formula  symmetry  case  functional  remark  result
ZnGaInO$_{4}$  P2/m  substitutional W on the In site complexed with interstitial O, Ga and Zn ordered in rows, charge +3, C1 symmetry, local vibrational mode: the only one found about its light atoms, mainly a stretch of O-O  PBEsol at r²SCAN's lattice  its lab check passed, but had no case like this; further local modes may be missing  harmonic vibrational wavenumber 979 cm-1
bare wurtzite ZnO(10-10)  -  ordered monolayer of the phosphonic acid C4H11O3P (R-PO(OH)2 → RPO3H* + H*, R = butyl, H* on a surface anion), molecular coverage 2.98 nm⁻², 1 per periodic cell  BEEF-vdW on rev-vdW-DF2 geometries  not checked against measurements  SAM formation energy per molecule vs the unfunctionalized surface and gas-phase precursor (negative if exothermic) -3.18 eV